Calculated properties

Formula; Space group; System; Theory; Remark; Result
Nb5B6; Cmmm; averaged over orientations, single crystal with fully diffuse surfaces, with the a axis shorter than b; r2SCAN + a Boltzmann size-effect model; "not checked against measurements; its bulk resistivity comes from a calculation that missed its lab check"; "square-wire resistivity at 295 K (5 nm wide) 37.4 μΩ cm; square-wire resistivity at 295 K (10 nm wide) 24.6 μΩ cm; square-wire resistivity at 295 K (20 nm wide) 18.2 μΩ cm; square-wire resistivity at 295 K (50 nm wide) 14.4 μΩ cm"
CaNiIn4; Cmcm; (100) top surface, current along [001], single crystal with fully diffuse surfaces; r2SCAN + a Boltzmann size-effect model; "not checked against measurements; its bulk resistivity comes from a calculation that missed its lab check"; "square-wire resistivity at 295 K (5 nm wide) 48.0 μΩ cm; square-wire resistivity at 295 K (10 nm wide) 32.0 μΩ cm; square-wire resistivity at 295 K (20 nm wide) 23.4 μΩ cm"
Ni2AuSn4; R-3m; averaged over orientations, single crystal with fully diffuse surfaces; r2SCAN + a Boltzmann size-effect model; "not checked against measurements; its bulk resistivity comes from a calculation that missed its lab check"; "square-wire resistivity at 295 K (5 nm wide) 43.7 μΩ cm; square-wire resistivity at 295 K (10 nm wide) 27.4 μΩ cm; square-wire resistivity at 295 K (20 nm wide) 19.2 μΩ cm; square-wire resistivity at 295 K (50 nm wide) 14.3 μΩ cm"
MoCo2B4; Immm; (101) top surface, current along [010], single crystal with fully diffuse surfaces; r2SCAN + a Boltzmann size-effect model; "not checked against measurements; its bulk resistivity comes from a calculation that missed its lab check"; "square-wire resistivity at 295 K (5 nm wide) 26.2 μΩ cm; square-wire resistivity at 295 K (10 nm wide) 17.6 μΩ cm; square-wire resistivity at 295 K (20 nm wide) 13.2 μΩ cm"